Crystal, Symmetry, Case, Method, Remark, Result
Li2BaAsP, "I4mm, tetragonal", -, r²SCAN, -, cell parameter a 4.492 angstrom; unit cell dimension c 10.38 angstrom; density 4.075 g/cm³; mean nearest-neighbour distance 2.693 angstrom
Ba4Ni, "Fdd2, orthorhombic", -, GGA-PBEsol, -, formation energy from the elements 0.02 eV/atom
Hg3AsCl3, Pm, -, revTPSS, -, directionally averaged hole effective mass (harmonic mean) 0.136 m_0
Ni2PdSn2, P3m1, -, GGA-PBEsol, -, volume per atom 16.0 Å^3/atom
wolframite-type GaNbO4, -, -, evGW@r2SCAN, -, computed band-gap energy 5.33 eV
HfTaCoSi2, "I-4m2, tetragonal", -, r²SCAN, -, computed band-gap energy 0.00 eV
TiSi3O8, "P2/m, monoclinic", +1.5% (001) biaxial strain, r²SCAN, -, cell parameter a 4.349 angstrom; unit cell dimension b 2.773 angstrom; unit cell dimension c 8.530 angstrom; density 4.199 g/cm³; mean nearest-neighbour distance 1.809 angstrom; d_min(O–first shell) 1.786 angstrom
Sc2Y2GaN5, "R-3m, rhombohedral", at the lattice parameters of Sc2In2GaN5, HSE, -, computed band-gap energy 1.16 eV
Cs2InH5, P4/mmm, -, LDA, -, formation energy from the elements -0.22 eV/atom
BaPbAu2As2, "P-3m1, trigonal", -0.8% (11-20) biaxial strain, PET-OMAD-S (machine-learned potential), -, strain energy per atom 1.046 meV per atom; average in-plane stress (tensile positive) -0.830 GPa
Ti4RuAlC2, "P-6m2, hexagonal", -, PET-OMat-S (machine-learned potential), -, polycrystalline shear modulus in the Voigt-Reuss-Hill approximation 68.33 GPa; modulus of elasticity (Hill average) 179.6 GPa; elastic stiffness c11 286.7 GPa; elastic stiffness c12 101.0 GPa; elastic stiffness c13 88.12 GPa; elastic stiffness c33 320.1 GPa
BaCdPt, "P4/nmm, tetragonal", +1.2% (001) biaxial strain, GGA-PBEsol, -, volume per atom 26.5 Å^3/atom
Au4Mg3, Immm, -, SevenNet-l3i5 (machine-learned potential), -, polycrystalline shear modulus in the Voigt-Reuss-Hill approximation 15.59 GPa; modulus of elasticity (Hill average) 44.18 GPa; ν (Hill average) 0.417
Mo2HfSe6, "C2/m, monoclinic", -, r2SCAN+rVV10, -, density 6.911 g/cm³; mean nearest-neighbour distance 2.557 angstrom; cell parameter a 14.49 angstrom; unit cell dimension b 3.445 angstrom; unit cell dimension c 8.733 angstrom; conventional unit cell angle β 111.5 °
Ru6HfGe4, P-6m2, -, HSE, -, computed band-gap energy 0.00 eV
Ag2NiAu, "P4/mmm, tetragonal", under 4.5 GPa, HISS+SOC, -, Fermi-surface average of vF 8.717 10⁵ m/s
YCuP2Se6, "P-31c, trigonal", -, B3LYP, -, computed Eg^dir 2.360 eV
LuInAl2O6, P4/mmm, on the lattice of LuBiAl2O6, HISS, -, computed Eg^dir 1.609 eV
BaCuPS4, "I-4, tetragonal", -, HSE, -, cell parameter a 6.804 angstrom; unit cell dimension c 8.089 angstrom; density 3.194 g/cm³; mean nearest-neighbour distance 2.239 angstrom; d_min(S–first shell) 2.049 angstrom; first-shell S bond distance (max.) 2.316 angstrom
C5H10N2NiO8, "P-1, triclinic", under 2 GPa, r2SCAN+rVV10+SOC, -, computed band-gap energy 2.83 eV
Au3AgIn3Sb2, "C222, orthorhombic", -, HSE, doubtful: it includes the strain energy of another functional's geometry, relative energy vs. I-4m2 ordering 2.376 meV per atom
GaAl2B2As5, "R3m, rhombohedral", -, r²SCAN, -, density 4.494 g/cm³; mean nearest-neighbour distance 2.234 angstrom; cell parameter a 3.764 angstrom; unit cell dimension c 46.98 angstrom; average distance from the Ga site to its 4 nearest neighbors 2.389 angstrom
Ti4Mn2Ir4NiPtAl4, "I-42m, tetragonal", -, r²SCAN, -, formation energy from the elements -0.88 eV/atom
Fe2PtNi3, P4/mmm, -, AM05, -, DOS near EF (about ±0.2 eV) 1.051 states/eV per atom; spin polarization near the Fermi level -51.54 %; largest on-site spin moment 2.621 μ_B